Simulation summary

r²SCAN, averaged at 300 K gives SrCaTiO4 [I4mm, tetragonal] a mean hole effective mass mh* of 1.58 m₀.